Simulation summary

Task: estimate the r²SCAN+rVV10 result for CdBe4Te5 (I-4m2).
Answer: F_vib including zero-point energy at 50 K 44 meV per atom, F_vib including zero-point energy at 100 K 40 meV per atom, F_vib including zero-point energy at 200 K 22 meV per atom, F_vib including zero-point energy at 298 K -5 meV per atom, F_vib including zero-point energy at 600 K -129 meV per atom and F_vib including zero-point energy at 1000 K -350 meV per atom

Q: What does r2SCAN give for Mn3Ni5 (Cmmm)?
A: The F_vib including zero-point energy at 50 K is 38 meV per atom, the F_vib including zero-point energy at 100 K is 37 meV per atom, the F_vib including zero-point energy at 200 K is 23 meV per atom, the F_vib including zero-point energy at 298 K is 0.0 meV per atom, the F_vib including zero-point energy at 600 K is -113 meV per atom and the F_vib including zero-point energy at 1000 K is -323 meV per atom.

Task: estimate the r²SCAN+U result for Mn5CrO8 (C2/m).
Answer: F_vib including zero-point energy at 50 K 67 meV per atom, F_vib including zero-point energy at 100 K 66 meV per atom, F_vib including zero-point energy at 200 K 59 meV per atom, F_vib including zero-point energy at 298 K 44 meV per atom, F_vib including zero-point energy at 600 K -37 meV per atom and F_vib including zero-point energy at 1000 K -199 meV per atom

Task: estimate the r2SCAN result for YZnSn (P63/mmc).
Answer: F_vib including zero-point energy at 50 K 24 meV per atom, F_vib including zero-point energy at 100 K 19 meV per atom, F_vib including zero-point energy at 200 K -4 meV per atom, F_vib including zero-point energy at 298 K -38 meV per atom, F_vib including zero-point energy at 600 K -188 meV per atom and F_vib including zero-point energy at 1000 K -446 meV per atom